A sheet of MoSeS was studied in SevenNet-l3i5 (machine-learned potential) (remark: doubtful: the cell and its end members may not have kept one structure), where its ΔE_mix vs. isostructural 2D MoS2 and 2D MoSe2 equals 11.50 meV atom⁻¹.
An atomically thin sheet of Mo2Se3S was studied in HSE06 (remark: doubtful: it includes the strain energy of another functional's geometry), where its ΔE_mix vs. isostructural 2D MoS2 and 2D MoSe2 equals 2.044 meV atom⁻¹.